r²SCAN+rVV10//rev-vdW-DF2 predicts that the reaction Ru(chd)(CO)3* → Ru(CO)3* + chd* on Ru(0001) precovered with 7.5 H per nm² (1.59 nm² cell, chd: 1,3-cyclohexadiene) (remark: the same calculation in rev-vdW-DF2 missed its lab check on clean surfaces' barriers; DFT didn't follow the whole path; the clean surface's value is doubtful) has an ETS(covered) − ETS(clean), both relative to the gas phase of 0.58 eV.
r²SCAN+rVV10//rev-vdW-DF2 predicts that the reaction cyclo[C(CCH)CHCHCHCHCH]* → cyclo[C(CCH)CCHCHCHCH]* + H* on Mo(110) precovered with 10.7 O per nm² (1.12 nm² cell) (remark: the same calculation in rev-vdW-DF2 missed its lab check on clean surfaces' barriers; the layer has a lower arrangement that the search missed; the layer rearranges into a higher form than its reference, and a lower one may exist) has an ETS(covered) − ETS(clean), both relative to the gas phase of 2.47 eV.
optB88-vdW//rev-vdW-DF2 predicts that RhCl(CO)₂* → RhCl(CO)* + CO* on Rh(111) precovered with 6.0 Cl atoms/nm² (simulation cell of 1.01 nm² in the surface plane) (remark: the same calculation in rev-vdW-DF2 missed its lab check on clean surfaces' barriers) has an ETS(covered) − ETS(clean), both relative to the gas phase of 1.35 eV.